First-principles data

Mg1 O7 S2 in P21 (gap: G0W0, wavelength: 589, thickness: 500) was studied in r2SCAN with independent particles and G0W0's gap, where its spread in the absorption edge across light polarizations equals 0.18 eV, its optical absorption coefficient α at 589 nm equals 0.00 per μm, its ε_∞ (IPA) equals 2.20 and its Abbe number (ν_d) equals 115.6.
rock-salt BaO in Fm-3m (gap: G0W0, wavelength: 589, thickness: 500) was studied in r2SCAN with independent particles and G0W0's gap, where its spread in the absorption edge across light polarizations equals 0.00 eV, its optical absorption coefficient α at 589 nm equals 0.00 per μm, its ε_∞ (IPA) equals 3.55 and its Abbe number (ν_d) equals 33.4. Measurements on it find an electronic permittivity of 4 (298 K).